First-principles data

Formula; Symmetry; Case; Method; Thermopower S with 1e+18 carriers/cm³ at 600 K [uV/K]; Thermopower S with 1e+19 carriers/cm³ at 600 K [uV/K]; Thermopower S with 1e+20 carriers/cm³ at 600 K [uV/K]; Thermopower S with 1e+21 carriers/cm³ at 600 K [uV/K]
Pt4Sb4Zr3; I-42m; conduction electrons; HSE06 + SOC; -596; -401; -229; -107
scheelite-type barium molybdate(VI); I41/a; hole-type charge carriers; HSE06 + SOC; 836; 637; 439; 241